[DFT-HSE06] PbO, free-standing 2D crystal: computed band gap = 3.66 eV
[DFT-PBEsol] ZrAl2 [Fd-3m] (remark: doubtful: differences from other cells or methods may come from unequal k-meshes, smearings or other settings): lowest zone-centre optic mode frequency (negative when imaginary) = 156.0 cm⁻¹
[DFT-PBE] orthorhombic HfSnS4 [Cmmm]: DOS within ~0.2 eV of EF = 0.062 states/eV per atom
[PBE0@PBE] monoclinic SnGe2O6 [C2], biaxially strained by -1% in the (010) plane: computed band gap = 5.05 eV
[PET-MAD-S 1.6+D3(BJ) (machine-learned potential)] monoclinic W4SSe7 [Cm], ε_[100] = +3%, uniaxial: mean atomic volume = 21.0 Å³/atom
[DFT-PBEsol] rhombohedral LaBiO3 [R3c], ε_[0001] = +1%, uniaxial: strain energy Es = 0.133 meV per atom, uniaxial stress (+ tensile, − compressive) = 0.450 GPa
[DFT-PBEsol] NbWS2Se2, free-standing 2D crystal, uniaxially strained by +1% along a shortest lattice vector: in-plane transverse strain = -0.238 %
[DFT-r2SCAN] monoclinic HfTi2SiO8 [Pm]: heat of formation = -3.30 eV/atom
[rev-vdW-DF2] monoclinic SiBr3 [C2/m], [100], [010] shear strain component = +3.38%: lowest zone-centre optic mode frequency (negative when imaginary) = 22.20 cm⁻¹
[DFT-PBEsol] cubic Nb6InSn [Pm-3]: heat of formation = -0.12 eV/atom
[DFT-PBEsol] ZnPbSTe [R3m]: density = 7.176 g/cm3, avg. NN distance rNN = 2.699 angstrom, a-axis lattice constant = 3.975 angstrom, mean distance between the zinc site and the 6 closest atoms = 2.809 angstrom
[CHGNet 0.3.0 (machine-learned potential)] triclinic CuFeV4O12 [P-1]: GH = 17.97 GPa, Hill-averaged Young's modulus = 44.86 GPa, ν_VRH = 0.248, longitudinal sound velocity vl (polycrystalline) = 3.884 km s⁻¹, vt (polycrystal) = 2.248 km s⁻¹, Debye temperature ΘD from the average sound velocity = 313.1 K